First-principles data

| Formula | Space group | Case | Method | Remark | Result | measured |
|---|---|---|---|---|---|---|
| Sc₂In₂AlN₅ | R3m, No. 160 | neutral Al monovacancy (VAl), 40-atom supercell, elemental reference states | PBEsol | - | energy of formation 7.4 eV | - |
| ordered CdSe₀.₅Te₀.₅ | P3m1, No. 156 | (11-20) slab, thickness t = 6.7 Å | PET-OMat-S (machine-learned potential) | - | surface energy per unit area 0.2 J m⁻² | - |
| GeSi5N8 | Pm | C substituting for N (site 7 of 8), 1 in 16 | PBE0@PBE | - | calculated width of the largest electronic gap close to E_F 3.076 eV; calculated HOMO-LUMO gap 2.724 eV; net spin magnetization integrated over the cell 1 μB; maximum site-projected spin moment 0.225 μB | - |
| AgPAsI | Pmm2, No. 25 | (110) slab, thickness t = 11.0 Å | LDA | doubtful: the cells may differ in a second way, such as a distortion that only some of them made, so their differences needn't come from the stated change | electron work function 5.0 eV | - |
| CuGaSSe | Cc | Cd substituting for Cu, under +0.75% of biaxial strain in the (001) plane ({001} on the underlying tetragonal axes), 12.5% Cd | PBE | - | calculated width of the largest electronic gap close to E_F 0.202 eV; calculated HOMO-LUMO gap 0.000 eV | undoped CuGaSSe (I-42d): optical gap 1.92 eV (absorption) |
| C | I4₁/amd, No. 141 | N substitutional (NC), -1% biaxial strain in the (001) plane, 1/32 doping | PBEsol | - | cell parameter a 2.490 Å; lattice constant c 3.581 Å; average distance from the dopant site to its 4 nearest neighbors 1.574 Å; relative change in mean atomic volume 0.415 % | - |
| Cs2MnHgF6 | Fm-3m | - | PBE | - | atomic volume 22 Å³/atom | - |
| MnS | R-3m | Sb substituting for Mn, 1 in 14 | SCAN | doubtful: it includes the strain energy of another functional's geometry | substitution energy E_sub 3.7 eV | - |